First-principles data

compound; case; theory; remark; result
amorphous In-Ga-O with In:Ga = 1:5; "O atom (bonded to 1 In and 2 Ga; 3.21 Å from the defect) at an O vacancy (charge +2; the missing O was bonded to 1 In and 2 Ga; nearest metals Ga at 2.0 Å, In at 2.4 Å, Ga at 2.5 Å, Ga at 3.4 Å and Ga at 3.7 Å)"; DFT-r2SCAN; "such values missed their lab check; a learned potential made the glass; the structure isn't a minimum in HSE06; includes a lasting rearrangement of the glass"; "¹⁷O C_Q 3.30 MHz; EFG asymmetry parameter η 0.54"
amorphous In-Ga-Zn-O (In:Ga:Zn = 5:1:6); "O atom (bonded to 1 In, 1 Ga and 1 Zn; 2.92 Å from the defect) at an O vacancy holding one H (charge +1; as H on metal; the missing O was bonded to 2 In and 2 Zn; nearest metals Zn at 2.2 Å, In at 2.2 Å, Zn at 2.6 Å, Zn at 2.6 Å and In at 2.7 Å)"; LAK on r2SCAN geometries; "such values missed their lab check; a learned potential made the glass"; ¹⁷O C_Q 4.81 MHz
amorphous In-Ga-Zn-O (In:Ga:Zn = 1:3:2); "O atom (bonded to 1 In and 2 Ga; 2.38 Å from the defect) at an O vacancy holding two H (charge 0; as two H on metals; the missing O was bonded to 2 In and 1 Ga; nearest metals In at 1.8 Å, Ga at 1.8 Å, In at 2.3 Å, Ga at 3.1 Å and Ga at 3.2 Å)"; HSE06 on r2SCAN geometries; "such values missed their lab check; a learned potential made the glass"; ¹⁷O C_Q 5.94 MHz
amorphous form of In₂O₃; O atom (bonded to 4 In at 2.13 to 2.29 Å), undefected host, quenched structure no. 1; DFT-r2SCAN; "such values missed their lab check; a learned potential made the glass"; "¹⁷O C_Q 2.56 MHz; EFG asymmetry parameter η 0.37"